## orthorhombic MgZn4O5 [Immm, no. 71]
GGA-PBEsol results
elastic Debye temperature: 548.1 K